Relaxed structures from a DFT study of RuCp2 adsorbed on Si(111), with one OH on each top Si atom

They can include metastable forms and reference structures, such as a clean host or a free molecule. Learned potentials proposed many of the starting structures, and made any amorphous part.

A slab (C10H28O9RuSi54), relaxed in r2SCAN+rVV10 with the first 27 atoms held:
102
Lattice="11.531 0 0 -5.7655 9.9862 0 0 0 32" pbc="T T F"
H 1.922 1.11 5
H 5.765 1.11 5
H 9.609 1.11 5
H 0 4.439 5
H 3.844 4.439 5
H 7.687 4.439 5
H -1.922 7.768 5
H 1.922 7.768 5
H 5.765 7.768 5
Si 1.922 1.11 6.495
Si 5.766 1.11 6.495
Si 9.609 1.11 6.495
Si 0 4.438 6.495
Si 3.844 4.438 6.495
Si 7.687 4.438 6.495
Si -1.922 7.767 6.495
Si 1.922 7.767 6.495
Si 5.766 7.767 6.495
Si 0 0 7.28
Si 3.844 0 7.28
Si 7.687 0 7.28
Si -1.922 3.329 7.28
Si 1.922 3.329 7.28
Si 5.766 3.329 7.28
Si -3.844 6.657 7.28
Si 0 6.657 7.28
Si 3.844 6.657 7.28
Si 3.86 0.015 9.643
Si 11.52 0.005 9.633
Si -1.913 3.324 9.623
Si 1.929 3.302 9.632
Si 5.746 3.335 9.64
Si -0.003 6.671 9.611
Si 3.856 6.669 9.628
Si 7.682 6.652 9.616
Si 1.92 9.983 9.634
Si 1.921 5.539 10.321
Si 0.002 2.218 10.45
Si 7.681 2.228 10.379
Si -1.918 5.549 10.37
Si 5.77 5.551 10.438
Si -3.839 8.877 10.36
Si 0.006 8.873 10.448
Si 3.839 8.883 10.448
Si 3.845 2.221 10.506
Si 1.908 5.531 12.629
Si 7.681 2.228 12.714
Si -1.904 5.531 12.705
Si -3.838 8.846 12.686
Si -0.002 2.197 12.825
Si 5.782 5.546 12.805
Si 0.001 8.858 12.82
Si 3.831 8.863 12.819
Si 3.838 2.225 12.918
Si 0.021 4.445 13.51
Si 7.73 4.428 13.528
Si 3.801 4.519 13.549
Si -1.947 7.726 13.518
Si 1.915 7.685 13.542
Si 1.904 1.019 13.575
Si 5.811 1.103 13.577
Si 9.564 1.112 13.555
Si 5.791 7.776 13.551
O 3.516 4.908 15.146
O 1.814 0.631 15.204
O 5.927 1.115 15.243
O 9.41 1.12 15.224
O 7.87 4.351 15.196
O 0.04 4.491 15.182
O 1.884 7.425 15.192
O -2.055 7.537 15.178
O 5.89 7.769 15.214
H 2.477 6.695 15.437
H 0.146 5.381 15.544
H 6.816 0.949 15.58
H 9.425 2.003 15.612
H 8.24 5.152 15.589
H 6.152 8.615 15.599
H -2.272 8.337 15.67
H 1.935 1.333 15.856
H 4.02 4.535 15.892
H 4.02 2.293 16.02
H 5.985 5.457 16.607
H 1.776 3.653 16.779
C 3.624 2.392 17.019
C 2.44 3.098 17.427
H 3.804 6.745 17.514
C 5.607 5.425 17.618
C 4.452 6.113 18.102
H 5.101 1.19 18.186
C 4.206 1.792 18.177
Ru 4.188 3.957 18.42
H 7.088 4.121 18.671
C 6.201 4.733 18.716
C 2.305 2.933 18.84
C 3.393 2.129 19.301
H 1.517 3.345 19.45
C 4.331 5.847 19.498
C 5.414 4.995 19.88
H 3.561 6.226 20.152
H 3.57 1.832 20.323
H 5.603 4.616 20.872

A slab (C10H28O9RuSi54), relaxed in r2SCAN+rVV10 with the first 27 atoms held:
102
Lattice="11.531 0 0 -5.7655 9.9862 0 0 0 32" pbc="T T F"
H 1.922 1.11 5
H 5.765 1.11 5
H 9.609 1.11 5
H 0 4.439 5
H 3.844 4.439 5
H 7.687 4.439 5
H -1.922 7.768 5
H 1.922 7.768 5
H 5.765 7.768 5
Si 1.922 1.11 6.495
Si 5.766 1.11 6.495
Si 9.609 1.11 6.495
Si 0 4.438 6.495
Si 3.844 4.438 6.495
Si 7.687 4.438 6.495
Si -1.922 7.767 6.495
Si 1.922 7.767 6.495
Si 5.766 7.767 6.495
Si 0 0 7.28
Si 3.844 0 7.28
Si 7.687 0 7.28
Si -1.922 3.329 7.28
Si 1.922 3.329 7.28
Si 5.766 3.329 7.28
Si -3.844 6.657 7.28
Si 0 6.657 7.28
Si 3.844 6.657 7.28
Si 0.007 0.002 9.627
Si 7.682 0.005 9.63
Si 1.919 3.336 9.622
Si 5.786 3.341 9.631
Si 9.606 3.317 9.632
Si 3.849 6.648 9.636
Si 0.001 6.652 9.621
Si 7.671 6.658 9.643
Si -1.925 9.97 9.615
Si 3.857 2.214 10.331
Si 0.007 2.218 10.414
Si -1.926 5.544 10.385
Si 1.92 5.551 10.427
Si -3.843 8.88 10.436
Si -0.003 8.868 10.402
Si 3.844 8.877 10.383
Si 7.689 2.215 10.457
Si 5.759 5.545 10.484
Si 3.875 2.2 12.643
Si -1.919 5.543 12.723
Si 3.838 8.86 12.721
Si 0.028 2.201 12.768
Si 7.706 2.211 12.835
Si 1.905 5.539 12.789
Si -3.838 8.878 12.802
Si 0 8.865 12.75
Si 5.75 5.531 12.879
Si 1.991 1.133 13.529
Si 5.756 1.095 13.527
Si 9.649 1.066 13.542
Si -0.027 4.414 13.541
Si 3.793 4.357 13.538
Si -1.909 7.747 13.538
Si 1.924 7.764 13.532
Si 7.731 4.449 13.585
Si 5.749 7.788 13.564
O 3.618 3.938 15.141
O 9.733 0.861 15.205
O 5.717 1.081 15.2
O 2.179 1.235 15.187
O -0.087 4.287 15.204
O 7.995 4.574 15.227
O -1.804 7.735 15.207
O 1.946 7.728 15.201
O 5.706 7.842 15.234
H 2.555 2.092 15.444
H 4.942 0.641 15.569
H 1.918 8.59 15.63
H 5.347 8.662 15.595
H 9.93 1.663 15.703
H -0.426 5.056 15.675
H -2.57 7.361 15.658
H 7.299 4.302 15.837
H 3.618 4.574 15.876
H 5.572 5.731 16.29
H 5.443 3.032 16.744
H 1.861 5.918 16.721
C 5.628 5.221 17.241
H 1.715 3.271 17.259
C 5.571 3.806 17.487
C 1.995 5.449 17.685
C 1.925 4.051 17.975
Ru 3.916 4.797 18.517
C 5.806 5.88 18.496
H 5.893 6.945 18.639
C 5.707 3.605 18.894
C 2.247 6.138 18.91
H 2.351 7.206 19.026
H 5.703 2.65 19.398
C 2.135 3.877 19.375
C 5.85 4.882 19.516
H 2.137 2.936 19.904
C 2.332 5.168 19.956
H 5.97 5.063 20.573
H 2.512 5.375 20.999

A slab (C10H28O9RuSi54), relaxed in r2SCAN+rVV10 with the first 27 atoms held:
102
Lattice="11.531 0 0 -5.7655 9.9862 0 0 0 32" pbc="T T F"
H 1.922 1.11 5
H 5.765 1.11 5
H 9.609 1.11 5
H 0 4.439 5
H 3.844 4.439 5
H 7.687 4.439 5
H -1.922 7.768 5
H 1.922 7.768 5
H 5.765 7.768 5
Si 1.922 1.11 6.495
Si 5.766 1.11 6.495
Si 9.609 1.11 6.495
Si 0 4.438 6.495
Si 3.844 4.438 6.495
Si 7.687 4.438 6.495
Si -1.922 7.767 6.495
Si 1.922 7.767 6.495
Si 5.766 7.767 6.495
Si 0 0 7.28
Si 3.844 0 7.28
Si 7.687 0 7.28
Si -1.922 3.329 7.28
Si 1.922 3.329 7.28
Si 5.766 3.329 7.28
Si -3.844 6.657 7.28
Si 0 6.657 7.28
Si 3.844 6.657 7.28
Si 0.011 0.004 9.622
Si 7.677 0.004 9.623
Si 1.91 3.344 9.628
Si 5.778 3.344 9.628
Si 9.609 3.324 9.626
Si 3.844 6.64 9.637
Si 0.013 6.658 9.638
Si 7.675 6.658 9.638
Si -1.922 9.972 9.616
Si 3.844 2.218 10.325
Si -0.001 2.217 10.42
Si 7.69 2.217 10.422
Si -1.921 5.549 10.386
Si -3.84 8.878 10.428
Si -0.002 8.878 10.428
Si 3.844 8.875 10.351
Si 1.926 5.549 10.477
Si 5.762 5.549 10.478
Si 3.844 2.19 12.636
Si -1.922 5.524 12.724
Si 3.843 8.85 12.675
Si 0.005 2.19 12.778
Si 7.684 2.19 12.78
Si -3.838 8.862 12.789
Si -0.006 8.863 12.789
Si 1.925 5.528 12.868
Si 5.763 5.527 12.869
Si 9.611 1.046 13.514
Si 1.962 1.109 13.523
Si 5.726 1.109 13.523
Si -1.921 7.716 13.543
Si 1.945 7.787 13.548
Si 5.742 7.787 13.548
Si 3.844 4.329 13.575
Si -0.035 4.401 13.559
Si 7.724 4.402 13.56
O 9.613 0.789 15.176
O 2.089 1.147 15.187
O 5.597 1.145 15.186
O 3.841 3.853 15.185
O -0.146 4.256 15.216
O 7.835 4.262 15.218
O -1.92 7.504 15.203
O 2.026 7.877 15.211
O 5.661 7.877 15.211
H 2.483 1.97 15.507
H 5.209 1.971 15.508
H 2.337 8.727 15.546
H 5.364 8.732 15.546
H 9.619 1.59 15.713
H -0.322 5.066 15.709
H 8.021 5.072 15.706
H -1.914 8.312 15.728
H 3.839 4.498 15.92
H 1.93 5.666 16.239
H 5.743 5.652 16.232
C 1.986 5.485 17.299
C 5.686 5.481 17.295
H 5.751 3.249 17.489
H 1.927 3.252 17.473
C 1.99 4.215 17.956
C 5.687 4.216 17.963
H 2.036 7.564 18.115
H 5.631 7.566 18.091
C 2.036 6.501 18.3
C 5.636 6.506 18.286
Ru 3.838 5.284 18.451
C 2.044 4.448 19.363
C 5.635 4.462 19.368
C 2.07 5.861 19.576
C 5.605 5.877 19.567
H 2.058 3.691 20.132
H 5.628 3.712 20.144
H 2.111 6.357 20.533
H 5.566 6.382 20.52

A slab (C10H28O9RuSi54), relaxed in r2SCAN+rVV10 with the first 27 atoms held:
102
Lattice="11.531 0 0 -5.7655 9.9862 0 0 0 32" pbc="T T F"
H 1.922 1.11 5
H 5.765 1.11 5
H 9.609 1.11 5
H 0 4.439 5
H 3.844 4.439 5
H 7.687 4.439 5
H -1.922 7.768 5
H 1.922 7.768 5
H 5.765 7.768 5
Si 1.922 1.11 6.495
Si 5.766 1.11 6.495
Si 9.609 1.11 6.495
Si 0 4.438 6.495
Si 3.844 4.438 6.495
Si 7.687 4.438 6.495
Si -1.922 7.767 6.495
Si 1.922 7.767 6.495
Si 5.766 7.767 6.495
Si 0 0 7.28
Si 3.844 0 7.28
Si 7.687 0 7.28
Si -1.922 3.329 7.28
Si 1.922 3.329 7.28
Si 5.766 3.329 7.28
Si -3.844 6.657 7.28
Si 0 6.657 7.28
Si 3.844 6.657 7.28
Si 0.007 0.005 9.625
Si -1.909 3.331 9.624
Si 1.925 3.341 9.632
Si 5.774 3.343 9.627
Si 3.844 6.647 9.639
Si 0 6.653 9.634
Si 7.672 6.657 9.643
Si -1.929 9.978 9.617
Si 1.916 9.982 9.616
Si 0.012 2.221 10.419
Si 3.856 2.214 10.365
Si 7.698 2.216 10.377
Si -1.931 5.548 10.413
Si -3.845 8.878 10.43
Si -0.009 8.877 10.399
Si 3.845 8.878 10.377
Si 5.758 5.546 10.48
Si 1.919 5.554 10.457
Si 3.878 2.192 12.693
Si 7.716 2.186 12.714
Si -0.026 8.86 12.747
Si 3.832 8.861 12.712
Si 0.033 2.201 12.775
Si -1.943 5.523 12.765
Si 1.907 5.542 12.834
Si -3.854 8.867 12.792
Si 5.742 5.525 12.873
Si 1.981 1.109 13.543
Si 5.801 1.092 13.505
Si 9.637 1.075 13.513
Si -1.936 7.731 13.546
Si 1.908 7.792 13.531
Si -0.033 4.41 13.564
Si 3.803 4.353 13.579
Si 7.688 4.37 13.552
Si 5.734 7.782 13.561
O 9.644 0.922 15.182
O 5.885 1.036 15.178
O 2.116 1.132 15.206
O 3.699 3.951 15.194
O 7.729 4.083 15.201
O -0.118 4.271 15.226
O -1.915 7.581 15.21
O 5.664 7.839 15.227
O 1.906 7.857 15.199
H 2.559 1.93 15.528
H 6.267 1.834 15.564
H 5.258 8.637 15.585
H 1.724 8.732 15.561
H 9.807 1.744 15.659
H -0.351 5.072 15.709
H -2.035 8.398 15.707
H 7.666 4.84 15.794
H 3.666 4.612 15.907
H 5.587 5.646 16.248
H 1.843 5.881 16.412
H 5.364 3.133 17.261
C 5.588 5.363 17.289
H 1.695 3.42 17.535
C 1.924 5.644 17.461
C 5.48 4.042 17.83
C 1.846 4.35 18.062
H 5.808 7.35 18.288
C 5.704 6.28 18.378
H 2.189 7.673 18.364
Ru 3.793 5.235 18.524
C 2.099 6.606 18.501
C 5.533 4.146 19.253
C 1.972 4.513 19.475
C 5.67 5.528 19.591
C 2.127 5.908 19.747
H 5.479 3.324 19.95
H 1.951 3.722 20.209
H 5.737 5.931 20.589
H 2.244 6.353 20.723

A slab (C10H28O9RuSi54), relaxed in r2SCAN+rVV10 with the first 27 atoms held:
102
Lattice="11.531 0 0 -5.7655 9.9862 0 0 0 32" pbc="T T F"
H 1.922 1.11 5
H 5.765 1.11 5
H 9.609 1.11 5
H 0 4.439 5
H 3.844 4.439 5
H 7.687 4.439 5
H -1.922 7.768 5
H 1.922 7.768 5
H 5.765 7.768 5
Si 1.922 1.11 6.495
Si 5.766 1.11 6.495
Si 9.609 1.11 6.495
Si 0 4.438 6.495
Si 3.844 4.438 6.495
Si 7.687 4.438 6.495
Si -1.922 7.767 6.495
Si 1.922 7.767 6.495
Si 5.766 7.767 6.495
Si 0 0 7.28
Si 3.844 0 7.28
Si 7.687 0 7.28
Si -1.922 3.329 7.28
Si 1.922 3.329 7.28
Si 5.766 3.329 7.28
Si -3.844 6.657 7.28
Si 0 6.657 7.28
Si 3.844 6.657 7.28
Si 3.853 0.002 9.623
Si 11.522 0.003 9.624
Si -1.909 3.342 9.627
Si 1.922 3.324 9.627
Si 5.753 3.342 9.627
Si 7.687 6.64 9.637
Si -0.012 6.657 9.638
Si 3.856 6.657 9.638
Si 1.922 9.969 9.616
Si 7.688 2.216 10.321
Si 0.003 2.217 10.423
Si 3.843 2.216 10.42
Si 1.922 5.548 10.387
Si -3.844 8.874 10.36
Si 0.003 8.877 10.427
Si 3.843 8.876 10.428
Si -1.925 5.548 10.475
Si 5.77 5.547 10.475
Si 7.688 2.188 12.63
Si 1.922 5.523 12.725
Si -3.845 8.848 12.687
Si -0.003 2.189 12.782
Si 3.848 2.188 12.777
Si 0.005 8.86 12.789
Si 3.84 8.86 12.79
Si -1.924 5.525 12.864
Si 5.769 5.522 12.864
Si 1.924 1.048 13.519
Si 5.807 1.108 13.52
Si 9.57 1.108 13.521
Si 1.922 7.715 13.543
Si -1.943 7.781 13.549
Si 7.69 4.325 13.569
Si 0.035 4.402 13.56
Si 3.81 4.399 13.557
Si 5.787 7.777 13.552
O 1.93 0.806 15.182
O 5.941 1.15 15.183
O 9.432 1.147 15.184
O 7.69 3.844 15.178
O 0.139 4.267 15.219
O 3.702 4.255 15.215
O 1.921 7.508 15.204
O 5.859 7.84 15.217
O -2.015 7.853 15.215
H 6.348 1.969 15.496
H 9.027 1.966 15.499
H -2.292 8.708 15.565
H 6.145 8.69 15.573
H 1.941 1.612 15.711
H 0.319 5.079 15.706
H 3.53 5.065 15.708
H 1.926 8.318 15.726
H 7.692 4.48 15.92
H -1.947 5.72 16.305
H 5.781 5.669 16.298
C 5.835 5.417 17.345
C -1.999 5.457 17.349
H 5.776 3.177 17.374
H 9.628 3.219 17.355
C -1.984 4.141 17.908
C 5.841 4.106 17.918
H 5.881 7.438 18.297
H -2.078 7.467 18.321
C -2.061 6.394 18.423
C 5.881 6.365 18.41
Ru 7.685 5.147 18.483
C 5.893 4.246 19.337
C -2.039 4.266 19.329
C 5.915 5.643 19.642
C -2.085 5.658 19.648
H 9.492 3.452 20.037
H 5.905 3.44 20.053
H -2.131 6.079 20.64
H 5.954 6.074 20.63

A slab (C10H28O9RuSi54), relaxed in r2SCAN+rVV10 with the first 27 atoms held:
102
Lattice="11.531 0 0 -5.7655 9.9862 0 0 0 32" pbc="T T F"
H 1.922 1.11 5
H 5.765 1.11 5
H 9.609 1.11 5
H 0 4.439 5
H 3.844 4.439 5
H 7.687 4.439 5
H -1.922 7.768 5
H 1.922 7.768 5
H 5.765 7.768 5
Si 1.922 1.11 6.495
Si 5.766 1.11 6.495
Si 9.609 1.11 6.495
Si 0 4.438 6.495
Si 3.844 4.438 6.495
Si 7.687 4.438 6.495
Si -1.922 7.767 6.495
Si 1.922 7.767 6.495
Si 5.766 7.767 6.495
Si 0 0 7.28
Si 3.844 0 7.28
Si 7.687 0 7.28
Si -1.922 3.329 7.28
Si 1.922 3.329 7.28
Si 5.766 3.329 7.28
Si -3.844 6.657 7.28
Si 0 6.657 7.28
Si 3.844 6.657 7.28
Si 3.845 0.003 9.628
Si 7.693 0.005 9.63
Si 1.931 3.321 9.623
Si 5.765 3.329 9.633
Si 9.597 3.333 9.633
Si -0.005 6.646 9.617
Si -3.841 6.661 9.633
Si 3.846 6.664 9.629
Si 5.762 9.981 9.628
Si -0.003 2.221 10.383
Si 3.85 2.217 10.432
Si 7.68 2.219 10.441
Si -1.922 5.55 10.432
Si 1.923 5.542 10.384
Si 5.767 5.551 10.411
Si -3.842 8.882 10.418
Si 0.006 8.864 10.376
Si 3.842 8.879 10.437
Si -0.002 2.197 12.722
Si 1.924 5.517 12.723
Si 0.014 8.837 12.71
Si 3.851 2.198 12.796
Si 7.677 2.199 12.81
Si -1.917 5.532 12.797
Si 5.764 5.53 12.762
Si -3.837 8.864 12.774
Si 3.843 8.856 12.804
Si 5.761 1.032 13.546
Si 1.907 1.097 13.54
Si 9.623 1.099 13.545
Si 0.018 4.396 13.525
Si 3.837 4.425 13.537
Si 1.915 7.712 13.533
Si -1.903 7.762 13.54
Si 7.682 4.424 13.56
Si 5.779 7.738 13.552
O 5.713 0.664 15.164
O 1.841 1.043 15.212
O 9.684 1.065 15.218
O 0.074 4.218 15.19
O 3.788 4.364 15.2
O 7.673 4.361 15.231
O 1.888 7.478 15.187
O 5.804 7.597 15.218
O -1.87 7.746 15.211
H 1.6 1.884 15.62
H 9.783 1.93 15.632
H -1.789 8.624 15.604
H 0.234 5.031 15.683
H 3.75 5.215 15.652
H 7.653 5.221 15.666
H 5.868 8.428 15.701
H 1.87 8.257 15.755
H 5.855 1.297 15.884
H 7.988 0.315 16.695
H 5.893 3.434 16.727
H 3.722 1.83 16.873
H 0.028 8.731 17.038
C 7.535 0.03 17.635
C 5.442 3.049 17.63
C 4.287 2.211 17.711
C 0.612 9.19 17.82
Ru 5.981 1.182 18.647
C 8.006 0.418 18.926
C 5.873 3.334 18.962
H 8.864 1.041 19.125
C 4.004 1.979 19.091
H 6.717 3.947 19.237
C 0.376 9.071 19.222
H 3.191 1.386 19.48
H -0.422 8.51 19.684
C 4.981 2.677 19.865
C 1.379 9.824 19.906
H 5.036 2.705 20.943
H 1.469 9.934 20.975

A slab (H18O9Si54), relaxed in r2SCAN+rVV10 with the first 27 atoms held:
81
Lattice="11.531 0 0 -5.7655 9.9862 0 0 0 28" pbc="T T F"
H 1.922 1.11 5
H 5.765 1.11 5
H 9.609 1.11 5
H 0 4.439 5
H 3.844 4.439 5
H 7.687 4.439 5
H -1.922 7.768 5
H 1.922 7.768 5
H 5.765 7.768 5
Si 1.922 1.11 6.495
Si 5.766 1.11 6.495
Si 9.609 1.11 6.495
Si 0 4.438 6.495
Si 3.844 4.438 6.495
Si 7.687 4.438 6.495
Si -1.922 7.767 6.495
Si 1.922 7.767 6.495
Si 5.766 7.767 6.495
Si 0 0 7.28
Si 3.844 0 7.28
Si 7.687 0 7.28
Si -1.922 3.329 7.28
Si 1.922 3.329 7.28
Si 5.766 3.329 7.28
Si -3.844 6.657 7.28
Si 0 6.657 7.28
Si 3.844 6.657 7.28
Si 7.685 0.004 9.63
Si 11.529 0 9.626
Si 1.928 3.325 9.628
Si 5.763 3.333 9.631
Si 9.607 3.329 9.625
Si 0.006 6.654 9.628
Si 3.841 6.661 9.63
Si 7.686 6.658 9.626
Si -1.916 9.983 9.629
Si 0.001 2.22 10.401
Si 3.848 2.213 10.422
Si 7.685 2.224 10.415
Si -1.92 5.549 10.402
Si 1.926 5.541 10.42
Si 5.763 5.553 10.416
Si -3.842 8.878 10.403
Si 0.004 8.87 10.421
Si 3.841 8.882 10.416
Si 0 2.197 12.749
Si 3.837 2.208 12.781
Si 7.68 2.214 12.77
Si -1.921 5.525 12.751
Si 1.916 5.537 12.777
Si 5.759 5.543 12.771
Si -3.842 8.854 12.752
Si -0.006 8.866 12.779
Si 3.837 8.872 12.771
Si 1.915 1.075 13.536
Si 9.605 1.104 13.542
Si -0.005 4.403 13.535
Si 7.685 4.432 13.543
Si -1.926 7.732 13.536
Si 5.762 7.761 13.543
Si 5.759 1.102 13.552
Si 3.837 4.432 13.552
Si 1.916 7.759 13.552
O 1.878 0.928 15.202
O 9.607 1.048 15.212
O 5.689 1.137 15.22
O -0.034 4.254 15.2
O 7.688 4.373 15.213
O 3.763 4.472 15.22
O -1.954 7.58 15.202
O 5.762 7.705 15.213
O 1.844 7.792 15.22
H 9.749 1.9 15.641
H 7.833 5.224 15.643
H 5.905 8.556 15.643
H 6.476 0.807 15.668
H 1.866 1.759 15.69
H 4.545 4.137 15.671
H -0.031 5.083 15.69
H 2.627 7.454 15.668
H -1.946 8.409 15.693
